Simulation summary

Formula & System & Method & Remark & Distance from the center of the largest void to the nearest nucleus at 21% strain [Å] & Maximum lateral displacement between neighbouring atoms at 21% strain [Å] \\
\hline
substitutional Mg at the Σ5(210)[001] symmetric tilt grain boundary in fcc Cu & 1 Mg per 0.14 nm² of GB, tension ⊥ GB, 0 K, fixed lateral cell, 30-site bicrystal, min. lateral size 3.6 Å, GB–GB distance 12 Å, ε = 0 at the clean bicrystal's length & r²SCAN & not fully relaxed & 2.8 & 1.6 \\